- PbCO2Cl (C2/m): DFT-r2SCAN shortest Pb–X distance (X in the first shell) 2.505 Å, longest Pb bond length in the first coordination shell 2.736 Å